Calculated properties

Sc₂Ir₄GaSi₃ (P4̄m2)
functional: r²SCAN
average volume per atom: 16.1 Å³ per atom

HfPd₂Pt (Cmcm)
functional: r²SCAN
average volume per atom: 15.9 Å³ per atom

CuMg₃₀NbO₃₂ (P4/mmm)
functional: r²SCAN
average volume per atom: 9.4 Å³ per atom

TlOsOCl₄ (C2/m)
functional: r2SCAN+rVV10
average volume per atom: 22.0 Å³ per atom